{"compound": "ZrSSe-on-SnS₂ bilayer, with the ZrSSe layer ordered S-Zr-Se upward, going from AbC AbC to AbC BcA stacking by sliding", "system": "stacking listed bottom to top, anions in uppercase, layers strained to a common in-plane lattice constant", "method": "optB86b-vdW", "remark": "not checked against measurements; sensitive to the choice of valence shells", "interlayer binding energy (in AbC AbC stacking) [meV/Å²]": 21.13, "sliding barrier (out of AbC AbC stacking) [meV per unit cell]": 25.93, "sliding barrier per area (out of AbC AbC stacking) [meV/Å²]": 2.201, "sliding barrier (out of AbC BcA stacking) [meV per unit cell]": 6.18, "peak interlayer shear stress (out of AbC AbC stacking) [MPa]": 433}
{"compound": "bilayer of α-In2Se3-type In2Te3 (fourfold side down) sliding from AbBcA BaAcB to AbBcA CbBaC stacking", "system": "stacking sequence read from the bottom up, capital letters denote anions", "method": "DFT (LDA)", "remark": "not checked against measurements; rough, as the gap is nearly or fully closed; a layer's own planes slip at some shifts, so it may keep its form only by symmetry; the LDA lacks long-range dispersion", "interlayer binding energy (in AbBcA CbBaC stacking) [meV/Å²]": 12.98}
{"compound": "5-layer WSe₂ stack with AbA BcB CbC BcB CbC stacking", "system": "stacking sequence read from the bottom up, capital letters denote anions", "method": "rev-vdW-DF2", "remark": "not checked against measurements; sensitive to the choice of valence shells", "interlayer binding energy (per interface) [meV/Å²]": 22.95}
{"compound": "bilayer of MoSiGeN4 (N-Ge-N-Mo-N-Si-N from the bottom) on WSi2N4 sliding from AbBcBbA BcCaCcB to AbBcBbA CaAbAaC stacking", "system": "stacking listed bottom to top, anions in uppercase, layers strained to a common in-plane lattice constant", "method": "r²SCAN+rVV10", "remark": "not checked against measurements", "interlayer binding energy (in AbBcBbA BcCaCcB stacking) [meV/Å²]": 27.40, "sliding barrier (out of AbBcBbA BcCaCcB stacking) [meV per unit cell]": 15.95, "sliding barrier per area (out of AbBcBbA BcCaCcB stacking) [meV/Å²]": 2.165, "sliding barrier (out of AbBcBbA CaAbAaC stacking) [meV per unit cell]": 11.76, "peak interlayer shear stress (out of AbBcBbA BcCaCcB stacking) [MPa]": 617}